compound  symmetry  case  theory  remark  result  measured
zinc-blende SiGe  F-43m  (110) surface, 3.9 Å film, hydrogen-capped  DFT (r2SCAN)  -  ionization potential 5.14 eV  -
(1 1 1)-oriented face-centered cubic Ru surface  -  19.6 Å film  DFT (PBEsol)  -  workfunction 5.07 eV  Ru (P63/mmc): work function = 4.6 eV (polycrystal)
CsErS4  P4/nbm  -  DFT (r2SCAN)  not the ground state  magnetic moment 0.50 μB/atom  -
NiPtGeSi  P21/m, #11  -  r2SCAN+rVV10  -  density of states N(E) averaged over approximately EF ± 0.4 eV 0.352 states/eV per atom  -
(1 0 0)-oriented Ge4S3Se5 surface  C2, #5  10.2 Å film  DFT-LDA  -  electron affinity 4.54 eV  -
CdZnFe2Na4As4  I-42m, #121  -  DFT (PBEsol)  not the ground state  density of states N(E) averaged over approximately EF ± 0.4 eV 0.638 states/eV per atom; DOS spin polarization near EF -63.17 %; maximum local spin moment 2.754 μ_B; mixing enthalpy with respect to P-4m2 Na2FeZnAs2 and P-4m2 Na2FeCdAs2 -0.679 meV atom⁻¹  -
(1 1 0)-oriented SrSi2 surface  I41/amd, #141  4.6 Å film  vdW-DF-cx  doubtful  workfunction 2.65 eV  -
PtSeTe  -  sheet  HSE06@PBE  doubtful  electron affinity 4.37 eV  -
GaScAlYN4  Cm, #8  -  DFT (r2SCAN)  -  average ε∞ 7.097; polarization-averaged long-wavelength refractive index 2.664  -
thorite (ThSiO4)  -  (1 1 0)-oriented surface, 7.6 Å film  MACE-MPA-0 (machine-learned potential)  -  specific surface energy 1.11 J/m2  -
(11-20)-oriented trigonal BaSi2 surface  -  10.2 Å film  DFT-LDA  -  workfunction 3.28 eV  -
Ru2Ni2SiGe  P3m1  (11-20) surface, 6.2 Å film  DFT (PBE)  -  specific surface energy 1.57 J/m2  -